Computed values

Compound, Case, Functional, Remark, Dissociation energy at 0 K [eV]
gas-phase dissociation Ge(dmae)2⁻ (rearranged) → Ge(dmae)⁻ (rearranged) + dmae, dmae: 2-dimethylaminoethoxo, ωB97M-V//ωB97X-D3(BJ), not checked against measurements; the ion is at best metastable, 3.40
gas-phase dissociation Co(CO)(NO)(PMe3)⁺ → Co(NO)(PMe3) + CO⁺, -, ωB97M-V//ωB97X-D3(BJ), not checked against measurements; spin-contaminated, 9.23
gas-phase dissociation Cu(dmae)2⁻ (rearranged) → Cu(dmae)⁻ + dmae, dmae: 2-dimethylaminoethoxo, ωB97M-V//ωB97X-D3(BJ), not checked against measurements, 4.21
gas-phase dissociation VCpF⁺ → VCp + F⁺, -, ωB97M-V//ωB97X-D3(BJ), not checked against measurements, 16.86
gas-phase dissociation Hf(NMe2)3(O2CH)⁺ → Hf(NMe2)3⁺ + O2CH, -, ωB97M-V//ωB97X-D3(BJ), not checked against measurements, 4.32
gas-phase dissociation MgCp(OtBu)⁻ → Mg(OtBu) + Cp⁻, -, ωB97M-V//ωB97X-D3(BJ), not checked against measurements; the ion is at best metastable, 1.77
gas-phase dissociation Co(CO)2(NO)(NCMe)⁺ → Co(CO)2(NCMe)⁺ (rearranged) + NO, NCMe: acetonitrile, ωB97M-V//ωB97X-D3(BJ), not checked against measurements; spin-contaminated, 0.73
gas-phase dissociation MgCp(CF3)⁺ → MgCp + CF3⁺, -, ωB97M-V//ωB97X-D3(BJ), not checked against measurements, 3.14
gas-phase dissociation Mg(SiMe3)Cl⁻ → Mg(SiMe3) + Cl⁻, -, ωB97M-V//ωB97X-D3(BJ), not checked against measurements, 1.90
the gas-phase dissociation La(NCO)3⁺ → La(NCO)2⁺ + NCO, -, ωB97M-V//ωB97X-D3(BJ), not checked against measurements, 1.23
gas-phase dissociation MoCl5(py)⁺ → MoCl5 + pyridine⁺, py: pyridine, ωB97M-V//ωB97X-D3(BJ), not checked against measurements; far from the other functionals, 1.51
gas-phase dissociation Nb(O)Et3⁻ → NbEt3⁻ (rearranged) + O, -, ωB97M-V//ωB97X-D3(BJ), not checked against measurements, 8.00
gas-phase dissociation MnCp(CO)(OH2)⁺ → MnCp(OH2)⁺ + CO, -, ωB97M-V//ωB97X-D3(BJ), not checked against measurements, 0.46
gas-phase dissociation Co(CO)2(NO)(py)⁺ → Co(CO)2(py) + NO⁺, py: pyridine, ωB97M-V//ωB97X-D3(BJ), not checked against measurements; far from the other functionals; spin-contaminated, 4.74
the gas-phase dissociation MoCl4(thf)2⁻ → MoCl3(thf)2⁻ + Cl, thf: tetrahydrofuran, ωB97M-V//ωB97X-D3(BJ), not checked against measurements, 4.29
the gas-phase dissociation Zr(NMe2)3(OSiH3)⁺ → Zr(NMe2)2(OSiH3)⁺ + NMe2, -, ωB97M-V//ωB97X-D3(BJ), not checked against measurements, 2.30
gas-phase dissociation TiF2(NMe2)⁺ → TiF2 + NMe2⁺ (rearranged), -, ωB97M-V//ωB97X-D3(BJ), not checked against measurements, 1.75
gas-phase dissociation MnCp(CO)(CNMe)⁺ → MnCp(CNMe)⁺ + CO, CNMe: methyl isocyanide, ωB97M-V//ωB97X-D3(BJ), not checked against measurements; a ground state's spin is unsure, 0.27
gas-phase dissociation LaCl2(OEt)⁺ → LaCl2⁺ + OEt, -, ωB97M-V//ωB97X-D3(BJ), not checked against measurements; a structure keeps a stray imaginary mode, 1.68
gas-phase dissociation Sc(iPr)Cl2⁻ (rearranged) → ScCl2 + iPr⁻, -, ωB97M-V//ωB97X-D3(BJ), "not checked against measurements; unsure, as CCSD(T) disagrees", 4.14
the gas-phase dissociation ScPhCl2⁻ (rearranged) → ScPhCl + Cl⁻, -, ωB97M-V//ωB97X-D3(BJ), not checked against measurements, 3.19
gas-phase dissociation YCl2(NEt2)⁻ (rearranged) → YCl2⁻ + NEt2, -, ωB97M-V//ωB97X-D3(BJ), not checked against measurements, 3.14
the gas-phase dissociation MnEt(CO)4⁺ → Mn(CO)4⁺ + C2H5, -, ωB97M-V//ωB97X-D3(BJ), not checked against measurements; far from the other functionals; the double hybrid and the other functionals disagree; a ground state's spin is unsure, 1.69
the gas-phase dissociation PH(NEt2)2⁺ → P(NEt2)2 + H⁺, -, ωB97M-V//ωB97X-D3(BJ), not checked against measurements, 9.57
gas-phase dissociation SbH2(NHtBu)⁺ → SbH(NHtBu)⁺ + H, -, ωB97M-V//ωB97X-D3(BJ), not checked against measurements; the ion is at best metastable, 1.58
gas-phase dissociation TiCl3(Me-amd)⁺ → TiCl2(Me-amd)⁺ + Cl, "Me-amd: N,N'-dimethylacetamidinato", ωB97M-V//ωB97X-D3(BJ), not checked against measurements, 1.99
gas-phase dissociation WHEt5⁻ (rearranged) → WHEt4⁻ (rearranged) + C2H5, -, ωB97M-V//ωB97X-D3(BJ), not checked against measurements; a ground state's spin is unsure, 1.99
gas-phase dissociation Mg(OiPr)2⁺ → Mg(OiPr)⁺ (rearranged) + OiPr, -, ωB97M-V//ωB97X-D3(BJ), not checked against measurements, 2.30
gas-phase dissociation NiF(iPr-amd)⁻ → Ni(iPr-amd)⁻ (rearranged) + F, "iPr-amd: N,N'-diisopropylacetamidinato", ωB97M-V//ωB97X-D3(BJ), not checked against measurements; spin-contaminated; lacks the spin-orbit correction, 5.74
gas-phase dissociation MgPhCl⁺ (rearranged) → MgCl⁺ + Ph, -, ωB97M-V//ωB97X-D3(BJ), not checked against measurements, 2.49
gas-phase dissociation W(CO)4(PMe3)⁻ → W(CO)4⁻ + PMe3, -, ωB97M-V//ωB97X-D3(BJ), not checked against measurements, 1.82
the gas-phase dissociation ScPhCl2⁻ (rearranged) → ScCl2⁻ + Ph, -, ωB97M-V//ωB97X-D3(BJ), not checked against measurements, 3.40